DFT results

Q: What does HSE06 on r2SCAN geometries give for an O atom (bonded to 1 In, 1 Ga and 1 Zn; to 2 In, 1 Ga and 1 Zn without the defect; 3.82 Å from the defect) at an O vacancy (charge +2; the missing O was bonded to 3 In and 1 Ga; nearest metals In at 2.0 Å, Ga at 2.2 Å, In at 2.4 Å, In at 2.8 Å and Zn at 3.5 Å) in low-density amorphous InGaZnO4 (4.75 g/cm³) (remark: such values missed their lab check; a learned potential made the glass)?
A: The NQCC C_Q for ¹⁷O is 4.82 MHz.